formula & space group & case & functional & remark & defect formation energy [eV] \\
\hline
Al3GaCdZnO8 & R3m & neutral F interstitial (F_i), 28-site supercell, all Δμ = 0 relative to the elemental phases & DFT (r2SCAN) & - & 1.34 \\
K2NaCl3 (potassium sodium chloride) & P-3m1 & neutral interstitial K (K_i), -1.2% biaxial strain in the (0001) plane (cubic {111}), 24-atom supercell, referenced to the pure elements & SCAN & doubtful: it includes the strain energy of another functional's geometry & 2.02 \\
TaMoSe4 (tantalum molybdenum selenide) & P-6m2 & neutral interstitial Ta (Ta_i), 24-site supercell, all Δμ = 0 relative to the elemental phases & DFT (LDA) & doubtful: it includes the strain energy of another functional's geometry & 1.10 \\
B1 zinc oxide & - & neutral vacancy on the O sublattice (VO), 32-atom simulation cell, Zn-rich chemical potentials & AM05 & doubtful: it includes the strain energy of another functional's geometry & 1.59 \\
Ba2ZrTiO6 (barium zirconium titanium oxide) & Fm-3m & neutral vacancy on the Ba sublattice (VBa), 40-site supercell, all Δμ = 0 relative to the elemental phases & DFT (PBE) & - & 8.32 \\
PdTe2 (palladium ditelluride) & Pa-3 & neutral vacancy on the Pd sublattice (VPd), 24-atom simulation cell, Te-rich chemical potentials & DFT (PBE) & doubtful: it includes the strain energy of another functional's geometry & 0.19 \\
TaNbC (tantalum niobium carbide) & P3m1 & neutral vacancy on the Nb sublattice (VNb), 27-site supercell, all Δμ = 0 relative to the elemental phases & DFT (PBE) & - & 4.79 \\
In4N2PAs & I-42m & neutral As vacancy, 32-atom cell, from the pure elements & DFT (PBEsol) & - & 1.22 \\
Pt2S2SeTe & Pm & neutral interstitial Se (Se_i), 24-site supercell, all Δμ = 0 relative to the elemental phases & PBE+D3(BJ) & - & 2.42 \\
WO3 (tungsten trioxide) & P-1 & neutral vacancy on the W sublattice (VW) (site 3 of 4), 32-atom simulation cell, O-rich chemical potentials & DFT (PBE) & - & 3.04 \\
In3As2Sb & P1 & neutral In vacancy (site 5 of 6), 24-atom cell, from the pure elements & DFT (PBEsol) & - & 3.07 \\
CaB6 (calcium hexaboride) & Pm-3m & neutral vacancy on the Ca sublattice (VCa), 56-atom simulation cell, B-rich chemical potentials & DFT (PBEsol) & - & 2.47 \\
PbSiGe2 & R3m & neutral Pb vacancy, 28-atom cell, from the pure elements & DFT (PBEsol) & - & 0.41 \\
GaAlN2 & P3m1 & neutral Al-on-Ga antisite (site 2 of 2), 32-atom cell, from the pure elements & DFT (PBE) & - & -1.91 \\
In2GaAlO6 (indium gallium aluminum oxide) & P-6m2 & neutral vacancy on the In sublattice (VIn), 30-site supercell, all Δμ = 0 relative to the elemental phases & DFT (PBEsol) & - & 8.97 \\
Li2ZrN2 (lithium zirconium nitride) & P-3m1 & neutral vacancy on the Zr sublattice (VZr), 45-site supercell, all Δμ = 0 relative to the elemental phases & DFT (LDA) & doubtful: it includes the strain energy of another functional's geometry & 11.78 \\
AlInPAs & Pm & neutral interstitial Al (Al_i), 24-site supercell, all Δμ = 0 relative to the elemental phases & DFT (LDA) & doubtful: it includes the strain energy of another functional's geometry & 2.82 \\
stannite copper zinc germanium sulfide & I-42m & neutral interstitial Cu (Cu_i), 32-site supercell, all Δμ = 0 relative to the elemental phases & DFT (r2SCAN) & - & 2.26 \\
Ti-Rh-Cu-Al compound TiRhCu2Al8 & P422 & neutral vacancy on the Al sublattice (VAl), 24-site supercell, all Δμ = 0 relative to the elemental phases & DFT (PBE) & doubtful: it includes the strain energy of another functional's geometry & -0.30 \\
AlGaPSb & R3m & neutral vacancy on the Ga sublattice (VGa), biaxial ε∥ = -2.25%, (0001) plane in the ordered lattice's basis, cell size 28 atoms, μi at pure-element values & AM05 & doubtful: it includes the strain energy of another functional's geometry & 2.11 \\
ordered Ge0.5Si0.5C & R3m & neutral Si on the C site (SiC) (site 2 of 2), 28-site supercell, all Δμ = 0 relative to the elemental phases & DFT (PBE) & - & 1.17 \\
BeZnS2 (beryllium zinc sulfide) & P3m1 & neutral Be on the S site (BeS) (next to 3 Be and 1 Zn), referenced to the elemental phases, 36 atoms per supercell, biaxial ε∥ = -3% in (0001) & DFT (PBE) & - & 6.67 \\
Ta3CN2 & Pmm2 & neutral C-on-N antisite (site 3 of 3), 24-atom cell, from the pure elements & DFT (r2SCAN) & - & 2.37 \\
ordered Si0.125Ge0.875 & P3m1 & neutral Ge on the Si site (GeSi), 72-atom simulation cell, Si-rich chemical potentials & DFT (PBEsol) & - & -0.06 \\